Calculated properties

formula; symmetry; case; theory; remark; result
gas-phase reaction Mn(MeCp)2 → Mn(MeCp) + MeCp; -; -; a collision-limit estimate on CCSD(T)//PBE0-D3(BJ); "not checked against measurements; a ground state's spin is unsure"; "log10 of the upper-bound first-order rate constant (s⁻¹) in the high-pressure limit at 200 °C -11.0; log10 of the upper-bound first-order rate constant (s⁻¹) in the high-pressure limit at 300 °C -5.3; log10 of the upper-bound first-order rate constant (s⁻¹) in the high-pressure limit at 400 °C -1.2"
gas-phase reaction MoOCl4 + Si(OOH)(OSiH3)3 → MoO(OOSi(OSiH3)3)Cl3 + HCl; -; "second reactant: a molecular model of a hydroperoxide; surface modeled: silica"; r2SCAN-D4//ωB97X-D3(BJ); "not checked against measurements; the new group bends back onto the metal, which a surface may not allow"; enthalpy change of the reaction at 298 K -34.7 kJ/mol
bare ruthenium(0001); -; "reaction HfI4 → HfI3* + I* at a full inhibitor layer of butanal (bound by butanal → C4H7O* + ½ H2; 3.8 per nm²), less one molecule per cell,, slab cell with a surface area of 1.57 nm²"; rev-vdW-DF2//r2SCAN+rVV10; "not checked against measurements; the inhibitors move aside, over an unknown barrier"; reaction energy from the separated reactants to the adsorbed products -3.82 eV
amorphous In-Ga-Zn-O (In:Ga:Zn = 3:2:1); -; "metal with a share of the trapped electrons at an O vacancy holding one H (charge -1; with two electrons trapped on metals)"; HSE06 on r2SCAN geometries; "such values missed their lab check, which had only other elements; a learned potential made the glass; most sites may ionize in a larger cell; some sites include a lasting rearrangement of the glass; most sites are probably less stable than at charge +1"; "9-site mean of the magnitude of C_Q = eQV_zz/h for In-115 where the atom in question is In 284 MHz; ¹¹⁵In quadrupole coupling e²qQ/h (C_Q), smallest magnitude among 9 sites occupied by In 132 MHz; ¹¹⁵In C_Q magnitude (max. of 9 In sites) 449 MHz; 1σ dispersion in the magnitude of C_Q (e²qQ/h) for ¹¹⁵In over 9 indium sites 106 MHz"
an isolated pair of neutral Sr and Tl atoms; -; lowest electronic state found, relative to the separate atoms; scalar-relativistic ωB97M-V; not checked against measurements; "V(r = 0.35 Å) 10437.3 eV; V(r = 0.4 Å) 7202.4 eV; V(r = 0.45 Å) 5059.0 eV; V(r = 0.5 Å) 3605.5 eV; V(r = 0.6 Å) 1970.2 eV; V(r = 0.7 Å) 1159.6 eV"
Cl-covered Pt(110) at a coverage of 18.4 Cl atoms/nm², starting from the clean surface; -; A = 0.87 nm² per surface cell; r2SCAN+rVV10; "a rebuilt layer, which a real surface needn't reach; from a provisional projection; its electronic state is in doubt; r2SCAN+rVV10's magnetism here may be an artefact"; "average ICOHP of the Cl-Pt bonds for added Cl coordinated to 2 Pt -2.64 eV; ⟨ICOBI⟩(Cl–Pt), added Cl, CN_Pt = 2 0.41"
aqueous [ZrF3(OH)2(H2O)]⁻; -; octahedral, singlet; B3LYP-D4/C-PCM with no outer waters; -; highest harmonic vibrational frequency 3846 cm⁻¹
the reaction C2H6* → C2H5* + H* on Si-terminated CoSi2(111); -; -; r2SCAN+rVV10//rev-vdW-DF2; not checked against measurements; reaction energy E_rxn, non-interacting separate adsorbates -0.37 eV
perovskite SrTiO3 with 1 Hf for Ti in 4 formula units; -; (001) film at -2% biaxial strain, space group P4, pseudocubic axes a ≤ b; PBEsol; "the same calculation in r2SCAN+rVV10 missed its lab check; for one orientation of the dopants; the cell is polar, so this may be a frozen ferroelectric's response; r2SCAN+rVV10 missed a lab check of how strain shifts anatase's soft mode; omits the quantum motion that keeps real SrTiO3 non-polar"; "soft-mode frequency (E ∥ a) 96 cm⁻¹; soft-mode wavenumber along b 96 cm⁻¹; ω_soft (E ∥ c) 168 cm⁻¹; relative weight of the soft mode in the phonon part of the permittivity (E ∥ a) 0.16; fraction of the b-axis ionic permittivity due to the soft mode 0.16; fractional soft-mode contribution to ε_ion along c 0.38"
gas-phase reaction Si(OCH3)3(CH2CH2CH3) + Si(NH2)4 → Si(NH2)3(NHSi(OCH3)2(CH2CH2CH3)) + CH3OH; -; "second reactant: a molecular model of an amino group; surface modeled: silicon nitride"; PBE0-D3(BJ)//ωB97X-D3(BJ); not checked against measurements; enthalpy change of the reaction at 298 K 25.1 kJ/mol
Pd(111)/w-AlN(0001)/Pd(111) capacitor in short circuit; -; 8 cation layers thick, fcc Pd strained to match the film, abrupt interfaces, single domain; RPBE on r2SCAN+rVV10 geometries; not checked against measurements; internal electric field along the film normal (positive along the polarization) -2.1 MV/cm
formation of AlCl* and CoCl* from CoCl2* and Al* on the Al/Co-terminated CoAl (110) facet; -; -; r2SCAN+rVV10//rev-vdW-DF2; "this method puts whole depositions too far uphill; the energy of spin polarization is rev-vdW-DF2's; the program warned about an electronic state; the slab's lower magnetic state isn't used"; reaction energy E_rxn, non-interacting separate adsorbates -0.93 eV
bare (100) face of TiN; -; "bis(ethylcyclopentadienyl)ruthenium adsorbed on a full inhibitor layer of hexamethyldisilazane (bound by SiMe3(NHSiMe3) → Si2C6H18N* + ½ H2; 1.7 per nm²), less one molecule per cell,, slab cell with a surface area of 1.78 nm²"; optB88-vdW//r2SCAN+rVV10; not checked against measurements; adsorption energy of the intact molecule, negative when bound -1.51 eV
Nb; #229; Nb-site Sn at the energy barrier top for 1/2[1-11] shear on (110); r2SCAN; -; "tin Bader net charge at the nearest site to the fault plane -0.91 e; nearest-neighbour distance of Sn at the site closest to the fault plane 2.882 Å; Q_Bader(Sn), far from the fault -0.92 e; d_NN(Sn) far from the fault 2.941 Å; relaxation volume at a bulk-like site far from the fault plane 2.9 Å³"
gas-phase DEA channel C4H2 + e⁻ → CHCC + CH⁻; -; parent molecule: butadiyne; r2SCAN-D4//ωB97X-D3(BJ); not checked against measurements; thermodynamic threshold (T = 0 K) 7.25 eV
dissociation of adsorbed IrH(PF3) into adsorbed Ir(PF3) and an adsorbed H atom on Si-terminated IrSi(011) (axes b < a < c); -; -; harmonic transition-state theory on r2SCAN+rVV10//rev-vdW-DF2; the same calculation in rev-vdW-DF2 missed its lab check on barriers; "lg(k_fwd/s⁻¹) at 200 °C 3.9; lg(k_fwd/s⁻¹) at 300 °C 5.5; lg(k_fwd/s⁻¹) at 400 °C 6.6; log₁₀(k_−1/s⁻¹), reverse step, per site with θ = 1 for each reacting adsorbate, T = 300 °C 8.5"